compound; symmetry; system; method; remark; magnetic moment [μ_B/atom]
Tl5CrF9 (thallium chromium fluoride); No. 26; -; PBE+U; -; 0.13
MnFePtNi9 intermetallic; No. 99; -; PBE; -; 1.01
MnTa2W2Cr intermetallic; No. 12; -; r2SCAN; -; 0.50
Fe3CoB4 (iron cobalt boride); No. 6; +3% [010] uniaxial strain; TPSS; -; 0.45
PdNi; P-6m2; +2.25% biaxial strain in the (10-10) plane; SCAN; doubtful: the cells may be in different spin or electronic states, so their differences needn't come from the stated change; 0.59
WReS3Te; No. 156; -; vdW-DF2; -; 0.00
NaLaRu2O6 (sodium lanthanum ruthenium oxide); No. 123; -; PBEsol; -; 0.09
SrNi5 intermetallic; No. 191; keeping the LaNi5 lattice; PBE; -; 0.35
CuAu-I-type MnPd; -; -; PBEsol; not the ground state; 2.20
MnFeCo3Ni3 intermetallic; No. 99; (001) plane strained biaxially by +2.25%, remaining dimensions unchanged; PBEsol; -; 1.45
Co3Cu3Sn2; Pmm2; +2.4% uniaxial strain along [100], other dimensions held; PBE; -; 0.37
H4CoO2BrCl; No. 8; AFM, alternating (010) planes; HSE06; -; 0.00